Computed values

According to PBE0-D3(BJ)//ωB97X-D3(BJ), e + SO → S+ + O- + e (ion-pair production, gas phase) (remark: not checked against measurements) has a thermochemical threshold E_th(0 K) of 14.44 eV.